Calculated properties

| Formula | Space group | Functional | Calculated bandgap energy [eV] | experiment |
|---|---|---|---|---|
| rhombohedral AgNbO$_3$ (silver niobate) | R3c | HSE06@PBE | 3.80 | AgNbO3 (phase not stated): band gap = 2.9 eV |